Simulation summary

Ti<sub>7</sub>Sn<sub>3</sub>O<sub>20</sub> (#65) was studied in r2SCAN, where its electrons per atom (filled shells, Ti 3d) equals 1.9, its band centre from the valence band top (filled shells, Ti 3d) equals -3.61 eV, its electrons per atom (filled shells, Sn 5s) equals 0.6, its band centre from the valence band top (filled shells, Sn 5s) equals -6.87 eV, its electrons per atom (filled shells, Sn 5p) equals 0.8 and its band centre from the valence band top (filled shells, Sn 5p) equals -4.47 eV.
Within r2SCAN, Ca<sub>3</sub>Au<sub>4</sub>Si<sub>2</sub> (#12) is found to have an electrons per atom (filled shells, Au 5d) of 9.7, a band centre from the Fermi level (filled shells, Au 5d) of -4.95 eV, an electrons per atom (filled shells, Si 3p) of 3.6 and a band centre from the Fermi level (filled shells, Si 3p) of -2.72 eV.
Within r2SCAN+rVV10, orthorhombic CuGeO3 (Pmma) is found to have an electrons per atom (filled shells, Cu 3d) of 9.2, a band centre from the valence band top (filled shells, Cu 3d) of -1.89 eV, an electrons per atom (filled shells, Ge 4s) of 0.5, a band centre from the valence band top (filled shells, Ge 4s) of -8.53 eV, an electrons per atom (filled shells, Ge 4p) of 1.0 and a band centre from the valence band top (filled shells, Ge 4p) of -5.49 eV.
Zr<sub>2</sub>Ru<sub>5</sub>B<sub>4</sub> (#55) was studied in r2SCAN, where its electrons per atom (filled shells, Zr 4d) equals 2.9, its band centre from the Fermi level (filled shells, Zr 4d) equals -3.38 eV, its electrons per atom (filled shells, Ru 4d) equals 7.2, its band centre from the Fermi level (filled shells, Ru 4d) equals -3.52 eV, its electrons per atom (filled shells, B 2p) equals 2.4 and its band centre from the Fermi level (filled shells, B 2p) equals -4.80 eV.
FeRu<sub>5</sub>Al<sub>6</sub> (#71) was studied in r2SCAN, where its electrons per atom (filled shells, Fe 3d) equals 6.6, its band centre from the Fermi level (filled shells, Fe 3d) equals -3.39 eV, its electrons per atom (filled shells, Ru 4d) equals 7.7, its band centre from the Fermi level (filled shells, Ru 4d) equals -2.31 eV, its electrons per atom (filled shells, Al 3p) equals 2.0 and its band centre from the Fermi level (filled shells, Al 3p) equals -3.91 eV.
Within r2SCAN+rVV10, C<sub>8</sub>H<sub>8</sub>CuF<sub>6</sub>N<sub>4</sub>Sb (#2) is found to have an electrons per atom (filled shells, F 2p) of 5.6 and a band centre from the valence band top (filled shells, F 2p) of -5.47 eV.
Within r2SCAN+U, CsMn<sub>2</sub>P<sub>6</sub>O<sub>18</sub> (#2) is found to have an electrons per atom (filled shells, O 2p) of 4.8 and a band centre from the valence band top (filled shells, O 2p) of -4.57 eV.
Within r2SCAN, CuScSnS<sub>3</sub> (#36) is found to have an electrons per atom (filled shells, S 3p) of 4.8 and a band centre from the valence band top (filled shells, S 3p) of -3.50 eV.
Within r2SCAN, Hf<sub>3</sub>CuZn<sub>2</sub> (#123) is found to have an electrons per atom (filled shells, Hf 5d) of 3.4, a band centre from the Fermi level (filled shells, Hf 5d) of -2.02 eV, an electrons per atom (filled shells, Cu 3d) of 9.6, a band centre from the Fermi level (filled shells, Cu 3d) of -3.44 eV, an electrons per atom (filled shells, Zn 3d) of 9.9 and a band centre from the Fermi level (filled shells, Zn 3d) of -7.40 eV.
Within r2SCAN+rVV10, AuAsTe (#46) is found to have an electrons per atom (filled shells, Te 5s) of 1.9, a band centre from the Fermi level (filled shells, Te 5s) of -11.84 eV, an electrons per atom (filled shells, Te 5p) of 4.1 and a band centre from the Fermi level (filled shells, Te 5p) of -3.57 eV.
Within r2SCAN+rVV10, C<sub>36</sub>H<sub>26</sub>S<sub>4</sub> (#2) is found to have an electrons per atom (filled shells, C 2p) of 3.1, an electrons per atom (filled shells, H 1s) of 0.7, a band centre from the valence band top (filled shells, H 1s) of -6.59 eV, an electrons per atom (filled shells, S 3p) of 3.9 and a band centre from the valence band top (filled shells, S 3p) of -4.48 eV.
Within r2SCAN+U, gamma-MnO<sub>2</sub> (#12) is found to have an electrons per atom (filled shells, Mn 3d) of 4.8, a band centre from the valence band top (filled shells, Mn 3d) of -4.35 eV, an electrons per atom (filled shells, O 2p) of 4.9 and a band centre from the valence band top (filled shells, O 2p) of -3.41 eV.
Within r2SCAN+rVV10, BiSn3Se6 (P21/m) is found to have an electrons per atom (filled shells, Bi 6s) of 2.0, a band centre from the Fermi level (filled shells, Bi 6s) of -10.85 eV, an electrons per atom (filled shells, Bi 6p) of 2.3, an electrons per atom (filled shells, Sn 5s) of 1.6, a band centre from the Fermi level (filled shells, Sn 5s) of -6.86 eV and an electrons per atom (filled shells, Sn 5p) of 1.9.
Ag2VF8 (C2/m) was studied in r2SCAN+rVV10, where its electrons per atom (filled shells, Ag 4d) equals 9.6, its band centre from the Fermi level (filled shells, Ag 4d) equals -1.87 eV, its electrons per atom (filled shells, V 3d) equals 2.6, its band centre from the Fermi level (filled shells, V 3d) equals -6.26 eV, its electrons per atom (filled shells, F 2p) equals 5.5 and its band centre from the Fermi level (filled shells, F 2p) equals -4.44 eV.
Within r2SCAN, PdF<sub>2</sub> (#61) is found to have an electrons per atom (filled shells, Pd 4d) of 8.4, a band centre from the valence band top (filled shells, Pd 4d) of -1.51 eV, an electrons per atom (filled shells, F 2p) of 5.5 and a band centre from the valence band top (filled shells, F 2p) of -5.12 eV.
Within r2SCAN, Sc<sub>3</sub>CoNi (#59) is found to have an electrons per atom (filled shells, Sc 3d) of 1.9, a band centre from the Fermi level (filled shells, Sc 3d) of -1.73 eV, an electrons per atom (filled shells, Co 3d) of 7.9, a band centre from the Fermi level (filled shells, Co 3d) of -1.86 eV, an electrons per atom (filled shells, Ni 3d) of 8.8 and a band centre from the Fermi level (filled shells, Ni 3d) of -2.29 eV.
Within r2SCAN, SrPt<sub>2</sub>Zn<sub>3</sub> (#191) is found to have an electrons per atom (filled shells, Pt 5d) of 9.4, a band centre from the Fermi level (filled shells, Pt 5d) of -3.45 eV, an electrons per atom (filled shells, Zn 3d) of 10 and a band centre from the Fermi level (filled shells, Zn 3d) of -7.60 eV.
Sr<sub>3</sub>MnHf<sub>2</sub>O<sub>9</sub> (#164) was studied in r2SCAN+U, where its electrons per atom (filled shells, Mn 3d) equals 4.7, its band centre from the valence band top (filled shells, Mn 3d) equals -3.83 eV, its electrons per atom (filled shells, Hf 5d) equals 1.8, its band centre from the valence band top (filled shells, Hf 5d) equals -3.19 eV, its electrons per atom (filled shells, O 2p) equals 5.1 and its band centre from the valence band top (filled shells, O 2p) equals -2.12 eV.
InICl<sub>2</sub> (#2) was studied in r2SCAN+rVV10, where its electrons per atom (filled shells, In 5s) equals 0.9, its band centre from the valence band top (filled shells, In 5s) equals -5.82 eV, its electrons per atom (filled shells, In 5p) equals 1.5, its electrons per atom (filled shells, I 5p) equals 5.1, its band centre from the valence band top (filled shells, I 5p) equals -0.95 eV and its electrons per atom (filled shells, Cl 3p) equals 5.4.
Within r2SCAN+rVV10, Tl<sub>2</sub>YGaI<sub>6</sub> (#146) is found to have an electrons per atom (filled shells, Tl 6s) of 2.0, a band centre from the valence band top (filled shells, Tl 6s) of -4.35 eV, an electrons per atom (filled shells, Tl 6p) of 0.9, an electrons per atom (filled shells, Y 4d) of 1.8, an electrons per atom (filled shells, Ga 4s) of 1.9 and a band centre from the valence band top (filled shells, Ga 4s) of -3.38 eV.
Within r2SCAN, ZrSnGe (Cmcm) is found to have an electrons per atom (filled shells, Zr 4d) of 3.2, a band centre from the Fermi level (filled shells, Zr 4d) of -2.61 eV, an electrons per atom (filled shells, Sn 5s) of 1.3, a band centre from the Fermi level (filled shells, Sn 5s) of -8.24 eV, an electrons per atom (filled shells, Sn 5p) of 2.7 and a band centre from the Fermi level (filled shells, Sn 5p) of -4.03 eV.
C<sub>10</sub>H<sub>17</sub>N<sub>5</sub>O<sub>5</sub> (#4) was studied in r2SCAN+rVV10, where its electrons per atom (filled shells, C 2p) equals 2.5, its band centre from the valence band top (filled shells, C 2p) equals -5.74 eV, its electrons per atom (filled shells, H 1s) equals 0.6, its band centre from the valence band top (filled shells, H 1s) equals -6.72 eV, its electrons per atom (filled shells, O 2p) equals 4.8 and its band centre from the valence band top (filled shells, O 2p) equals -3.54 eV.
C<sub>17</sub>H<sub>13</sub>CoN<sub>2</sub>Se<sub>2</sub> (#2) was studied in r2SCAN+rVV10, where its electrons per atom (filled shells, N 2p) equals 3.5, its band centre from the valence band top (filled shells, N 2p) equals -4.15 eV, its electrons per atom (filled shells, H 1s) equals 0.7, its band centre from the valence band top (filled shells, H 1s) equals -7.10 eV, its electrons per atom (filled shells, Co 3d) equals 7.7 and its band centre from the valence band top (filled shells, Co 3d) equals -1.81 eV.
Within r2SCAN, Sc<sub>3</sub>Zr<sub>2</sub>N<sub>4</sub> (#166) is found to have an electrons per atom (filled shells, Sc 3d) of 1.6, a band centre from the Fermi level (filled shells, Sc 3d) of -2.86 eV, an electrons per atom (filled shells, Zr 4d) of 2.4, a band centre from the Fermi level (filled shells, Zr 4d) of -3.98 eV, an electrons per atom (filled shells, N 2p) of 4.2 and a band centre from the Fermi level (filled shells, N 2p) of -4.66 eV.
Within r2SCAN, Zr3MnRh2 (P4/mmm) is found to have an electrons per atom (filled shells, Zr 4d) of 3.0, a band centre from the Fermi level (filled shells, Zr 4d) of -2.57 eV, an electrons per atom (filled shells, Mn 3d) of 5.7, a band centre from the Fermi level (filled shells, Mn 3d) of -2.57 eV, an electrons per atom (filled shells, Rh 4d) of 8.3 and a band centre from the Fermi level (filled shells, Rh 4d) of -3.22 eV.
Within r2SCAN+rVV10, YZrSe<sub>3</sub> (#5) is found to have an electrons per atom (filled shells, Y 4d) of 2.0, an electrons per atom (filled shells, Zr 4d) of 2.8, an electrons per atom (filled shells, Se 4p) of 4.6 and a band centre from the Fermi level (filled shells, Se 4p) of -3.94 eV.
Hg3(AsO4)Br (P213) was studied in r2SCAN, where its electrons per atom (filled shells, O 2p) equals 5.1, its band centre from the valence band top (filled shells, O 2p) equals -2.93 eV, its electrons per atom (filled shells, Br 4p) equals 5.6 and its band centre from the valence band top (filled shells, Br 4p) equals -1.24 eV.
Within r2SCAN+rVV10, RbCuSe<sub>4</sub> (#19) is found to have an electrons per atom (filled shells, Rb 4p) of 6.0, a band centre from the valence band top (filled shells, Rb 4p) of -10.87 eV, an electrons per atom (filled shells, Cu 3d) of 9.7, a band centre from the valence band top (filled shells, Cu 3d) of -1.82 eV, an electrons per atom (filled shells, Se 4p) of 4.4 and a band centre from the valence band top (filled shells, Se 4p) of -3.11 eV.
Sr2PtIn (Amm2) was studied in r2SCAN, where its electrons per atom (filled shells, Pt 5d) equals 9.4, its band centre from the Fermi level (filled shells, Pt 5d) equals -2.77 eV, its electrons per atom (filled shells, In 5s) equals 1.6, its band centre from the Fermi level (filled shells, In 5s) equals -5.58 eV, its electrons per atom (filled shells, In 5p) equals 2.8 and its band centre from the Fermi level (filled shells, In 5p) equals -1.84 eV.
ZnGeO<sub>3</sub> (#15) was studied in r2SCAN, where its electrons per atom (filled shells, O 2p) equals 5.1 and its band centre from the valence band top (filled shells, O 2p) equals -2.91 eV.
Within r2SCAN+rVV10, La<sub>3</sub>Bi<sub>2</sub>Se (#164) is found to have an electrons per atom (filled shells, La 5d) of 2.0, an electrons per atom (filled shells, La 4f) of 0.2, a band centre from the Fermi level (filled shells, La 4f) of -1.81 eV, an electrons per atom (filled shells, Bi 6s) of 1.6, a band centre from the Fermi level (filled shells, Bi 6s) of -10.67 eV and an electrons per atom (filled shells, Bi 6p) of 3.7.
B<sub>2</sub>TeO<sub>5</sub> (#15) was studied in r2SCAN+rVV10, where its electrons per atom (filled shells, B 2p) equals 1.1, its band centre from the valence band top (filled shells, B 2p) equals -4.81 eV, its electrons per atom (filled shells, Te 5s) equals 1.5, its band centre from the valence band top (filled shells, Te 5s) equals -8.22 eV, its electrons per atom (filled shells, Te 5p) equals 1.8 and its band centre from the valence band top (filled shells, Te 5p) equals -4.58 eV.